First-principles data

Calculations on InYLa2O6 (space group P21/c, #14) with r2SCAN shifted to the HSE06 gap yield a direct absorption onset at α = 1 μm⁻¹ of 6.06 eV, a calculated excess of the optical onset over the energy gap of 0.37 eV, a direct absorption onset at α = 10 μm⁻¹ of 6.27 eV, a direct absorption coefficient at 589 nm of 0.00 per μm and a limiting efficiency of a 0.5-micrometre-thick solar cell based on the direct absorption spectrum of 0.0 %.
Calculations on MgBa2Te3O12 (space group R-3m, #166) with r2SCAN shifted to the HSE06 gap yield a direct absorption onset at α = 1 μm⁻¹ of 4.34 eV, a calculated excess of the optical onset over the energy gap of 0.81 eV, a direct absorption onset at α = 10 μm⁻¹ of 5.00 eV, a direct absorption coefficient at 589 nm of 0.00 per μm and a limiting efficiency of a 0.5-micrometre-thick solar cell based on the direct absorption spectrum of 0.0 %.
With r2SCAN shifted to the HSE06 gap, we obtain for Sr2CuO2Cl (space group R-3m) a direct absorption onset at α = 1 μm⁻¹ of 4.37 eV, a calculated excess of the optical onset over the energy gap of 0.18 eV, a direct absorption onset at α = 10 μm⁻¹ of 4.51 eV, a direct absorption coefficient at 589 nm of 0.00 per μm and a limiting efficiency of a 0.5-micrometre-thick solar cell based on the direct absorption spectrum of 0.0 %.
With r2SCAN shifted to the HSE06 gap, we obtain for PuYNa2O6 (space group R3, #146) a direct absorption onset at α = 1 μm⁻¹ of 3.34 eV, a calculated excess of the optical onset over the energy gap of 0.06 eV, a direct absorption onset at α = 10 μm⁻¹ of 3.41 eV, a direct absorption coefficient at 589 nm of 0.00 per μm and a limiting efficiency of a 0.5-micrometre-thick solar cell based on the direct absorption spectrum of 2.0 %.
With r2SCAN+U+rVV10 shifted to the HSE06 gap, we obtain for Ca2MnI6 (space group R-3) a direct absorption onset at α = 1 μm⁻¹ of 4.42 eV, a calculated excess of the optical onset over the energy gap of 0.21 eV, a direct absorption onset at α = 10 μm⁻¹ of 4.81 eV, a direct absorption coefficient at 589 nm of 0.00 per μm and a limiting efficiency of a 0.5-micrometre-thick solar cell based on the direct absorption spectrum of 0.0 %.
Calculations on RhNiIO6 (space group P-31c, #163) with r2SCAN shifted to the HSE06 gap yield a direct absorption onset at α = 1 μm⁻¹ of 3.02 eV, a calculated excess of the optical onset over the energy gap of 0.40 eV, a direct absorption onset at α = 10 μm⁻¹ of 3.34 eV, a direct absorption coefficient at 589 nm of 0.00 per μm and a limiting efficiency of a 0.5-micrometre-thick solar cell based on the direct absorption spectrum of 3.7 %.
With r2SCAN shifted to the HSE06 gap, we obtain for CALYO (CaYAlO4) (space group I4mm, #107) a direct absorption onset at α = 1 μm⁻¹ of 6.24 eV, a calculated excess of the optical onset over the energy gap of 1.10 eV, a direct absorption onset at α = 10 μm⁻¹ of 6.99 eV, a direct absorption coefficient at 589 nm of 0.00 per μm and a limiting efficiency of a 0.5-micrometre-thick solar cell based on the direct absorption spectrum of 0.0 %.
Calculations on gadolinium aluminate perovskite (space group Pnma, #62) with r2SCAN shifted to the HSE06 gap yield a direct absorption onset at α = 1 μm⁻¹ of 6.87 eV, a calculated excess of the optical onset over the energy gap of 0.03 eV, a direct absorption onset at α = 10 μm⁻¹ of 6.93 eV, a direct absorption coefficient at 589 nm of 0.00 per μm and a limiting efficiency of a 0.5-micrometre-thick solar cell based on the direct absorption spectrum of 0.0 %.